With DFT (r2SCAN), we obtain for monoclinic CaLaPd (P2₁/c, No. 14) a La–Pd nearest-neighbor distance of 2.93 angstrom and a Ca–Pd nearest-neighbor distance of 3.08 angstrom.

Calculations on tetragonal Rb₂ZrIBr₅ (I4mm, No. 107) with r2SCAN+rVV10 yield a Zr–Br nearest-neighbor distance of 2.62 angstrom, a Zr–I nearest-neighbor distance of 2.88 angstrom and a Rb–Br nearest-neighbor distance of 3.78 angstrom.

With DFT (r2SCAN), we obtain for SrCuZnSi2 (I-4m2) a distance between nearest silicon atoms of 2.41 angstrom, a Cu–Si nearest-neighbor distance of 2.49 angstrom, a Zn–Si nearest-neighbor distance of 2.49 angstrom and a Sr–Si nearest-neighbor distance of 3.21 angstrom.

With r2SCAN+rVV10, we obtain for hexagonal Ba₂Au₂AsP (P6̄m2, No. 187) an Au–As nearest-neighbor distance of 2.59 angstrom, an Au–P nearest-neighbor distance of 2.59 angstrom and a Ba–Au nearest-neighbor distance of 3.41 angstrom.

With DFT (r2SCAN), we obtain for Sr2Rh12Si7 (P-6) a Rh–Si nearest-neighbor distance of 2.30 angstrom and a Sr–Si nearest-neighbor distance of 3.12 angstrom.

Calculations on monoclinic C₁₂H₈N₆O₂S (C2/c, No. 15) with r2SCAN+rVV10 yield a C–H nearest-neighbor distance of 1.08 angstrom, a distance between nearest nitrogen atoms of 1.27 angstrom, a C–N nearest-neighbor distance of 1.38 angstrom and an O–S nearest-neighbor distance of 1.42 angstrom.

Calculations on MgMnBr6 (P-31m) with r2SCAN+U+rVV10 yield a Mn–Br nearest-neighbor distance of 2.48 angstrom and a Mg–Br nearest-neighbor distance of 2.64 angstrom.

With DFT (r2SCAN), we obtain for monoclinic LaRh₂As₂ (C2/m, No. 12) a Rh–As nearest-neighbor distance of 2.44 angstrom and a La–As nearest-neighbor distance of 3.06 angstrom.

Calculations on orthorhombic MgTiB₄ (Immm, No. 71) with DFT (r2SCAN) yield a distance between nearest boron atoms of 1.76 angstrom, a Mg–B nearest-neighbor distance of 2.41 angstrom and a Ti–B nearest-neighbor distance of 2.41 angstrom.

Calculations on orthorhombic Pa₂NHTe₂ (Ibam, No. 72) with DFT (r2SCAN) yield a Pa–N nearest-neighbor distance of 2.31 angstrom, a Pa–H nearest-neighbor distance of 2.44 angstrom and a Pa–Te nearest-neighbor distance of 3.21 angstrom.

Calculations on rhombohedral YScSbTe (R3m, No. 160) with r2SCAN+rVV10 yield a Sc–Sb nearest-neighbor distance of 2.86 angstrom, a Sc–Te nearest-neighbor distance of 3.02 angstrom and an Y–Sb nearest-neighbor distance of 3.05 angstrom.

With DFT (r2SCAN), we obtain for tetragonal SrMnSbF (P4/nmm, No. 129) a Sr–F nearest-neighbor distance of 2.52 angstrom and a Mn–Sb nearest-neighbor distance of 2.74 angstrom.

Calculations on Ca2FeTaO6 (P21/m) with r2SCAN+U yield a Ta–O nearest-neighbor distance of 1.97 angstrom, a Fe–O nearest-neighbor distance of 1.99 angstrom and a Ca–O nearest-neighbor distance of 2.31 angstrom.

With r2SCAN+U, we obtain for rhombohedral Na₂LiNpBr₆ (R3, No. 146) a Li–Br nearest-neighbor distance of 2.73 angstrom, a Np–Br nearest-neighbor distance of 2.89 angstrom and a Na–Br nearest-neighbor distance of 2.90 angstrom.

Calculations on hexagonal Zr₂VFe₃ (P6₃/mmc, No. 194) with DFT (r2SCAN) yield a distance between nearest iron atoms of 2.49 angstrom, a V–Fe nearest-neighbor distance of 2.54 angstrom and a Zr–Fe nearest-neighbor distance of 2.94 angstrom.

With DFT (r2SCAN), we obtain for hexagonal ordered Sc₅Ge₁.₅Si₁.₅ (P6̄2m, No. 189) a Sc–Ge nearest-neighbor distance of 2.72 angstrom and a Sc–Si nearest-neighbor distance of 2.72 angstrom.

Calculations on trigonal BaN₂Br₂ (P3̄m1, No. 164) with r2SCAN+rVV10 yield a distance between nearest nitrogen atoms of 1.09 angstrom, a Ba–N nearest-neighbor distance of 3.11 angstrom and a Ba–Br nearest-neighbor distance of 3.25 angstrom.

With DFT (r2SCAN), we obtain for monoclinic K₂Ce(PO₄)₂ (P2₁/c, No. 14) a P–O nearest-neighbor distance of 1.54 angstrom, a Ce–O nearest-neighbor distance of 2.33 angstrom and a K–O nearest-neighbor distance of 2.65 angstrom.

With r2SCAN+rVV10, we obtain for Si3CCl8 (P-1) a Si–C nearest-neighbor distance of 1.91 angstrom and a Si–Cl nearest-neighbor distance of 2.02 angstrom.

With r2SCAN+rVV10, we obtain for Fr4ICl3 (Cmmm) a Fr–Cl nearest-neighbor distance of 3.48 angstrom and a Fr–I nearest-neighbor distance of 3.78 angstrom.

Calculations on orthorhombic Sc₃Ni₅Ga₆ (Pmmn, No. 59) with DFT (r2SCAN) yield a Ni–Ga nearest-neighbor distance of 2.39 angstrom, a distance between nearest nickel atoms of 2.47 angstrom, a Sc–Ni nearest-neighbor distance of 2.75 angstrom and a Sc–Ga nearest-neighbor distance of 2.77 angstrom.

With r2SCAN+rVV10, we obtain for rhombohedral Rb₂K₂BeP₂ (R3̄m, No. 166) a Be–P nearest-neighbor distance of 1.98 angstrom, a K–P nearest-neighbor distance of 3.36 angstrom and a Rb–P nearest-neighbor distance of 3.43 angstrom.

Calculations on orthorhombic CrFe₁₄Zn (Cmmm, No. 65) with DFT (r2SCAN) yield a distance between nearest iron atoms of 2.46 angstrom, a Cr–Fe nearest-neighbor distance of 2.49 angstrom and a Fe–Zn nearest-neighbor distance of 2.49 angstrom.

With r2SCAN+rVV10, we obtain for trigonal FrRb₃Na₂Bi₂ (P3m1, No. 156) a Na–Bi nearest-neighbor distance of 3.35 angstrom, a Rb–Na nearest-neighbor distance of 3.83 angstrom, a Rb–Bi nearest-neighbor distance of 3.85 angstrom and a Fr–Bi nearest-neighbor distance of 3.97 angstrom.